First-principles data

ScRh2Si (Cmcm), (112) surface by r2SCAN meta-GGA => work function 4.2 eV
LaNi3B (Imma), (011) surface, no spin by r2SCAN meta-GGA => work function 3.0 eV
Mg$_{2}$MnPd$_{5}$ (Pbam, orthorhombic), (201) face by r2SCAN meta-GGA => work function 4.3 eV
MgZn (Pmma), (100) surface by r2SCAN meta-GGA => work function 4.0 eV
TaV$_{2}$C$_{2}$ (R$\bar{3}$m, rhombohedral), (0001) face by DFT-LDA => work function 4.7 eV
Hf$_{2}$Zr$_{8}$MnSb$_{5}$ (I422, tetragonal), (110) face by r2SCAN meta-GGA => work function 3.9 eV
Y$_{6}$Cu$_{2}$Ag (P$\bar{6}$2m, hexagonal), (10$\bar{1}$0) face by r²SCAN+rVV10 => work function 2.9 eV
Sr$_{2}$Pd$_{2}$Sb (C2/c, monoclinic), (20$\bar{1}$) face by r2SCAN meta-GGA => work function 3.1 eV
Zr$_{5}$CSb$_{3}$ (P6$_{3}$/mcm, hexagonal), (10$\bar{1}$0) face by r2SCAN meta-GGA => work function 4.2 eV
Co$_{2}$GaAl (P4/mmm, tetragonal), (103) face by r2SCAN meta-GGA => work function 4.5 eV
La2Ni4ZnSi3 (P-4m2), (112) surface, no spin by r2SCAN meta-GGA => work function 3.5 eV
Nb3Mo2Ru (Cmmm), (132) surface by r2SCAN meta-GGA => work function 4.5 eV